Computed values

La3AsS2 (space group I4/mmm, No. 139) / a learned potential, Reuss's bound at 300 K, on a structure that the potential relaxed and DFT didn't / Reuss bulk modulus at 300 K from a machine-learning interatomic potential 82.5 GPa
YDS (space group C2, No. 5) / a learned potential, Reuss's bound at 300 K, on a structure that the potential relaxed and DFT didn't / Reuss bulk modulus at 300 K from a machine-learning interatomic potential 107.7 GPa; vs measured: Y2Si2O7 (γ, P21/c): bulk modulus = 112 GPa (ceramic)